Simulation summary

vdW-DF2 run on atomic N adsorbed on W(110), with half a layer of O in threefold hollows (2×1), at an adsorbate coverage of 0.88 per square nanometre (remark: a bond of the surface opens) finished: shortest bond from adsorbate N to surface W = 1.98 Å